Calculated properties

According to r²SCAN+U, V$_3$SiO$_6$ (I4$_1$/amd) has a bulk modulus of 150 GPa.
According to r2SCAN meta-GGA, NaLiHgO$_2$ (101) (P4/nmm) has an ionization energy of 4.7 eV.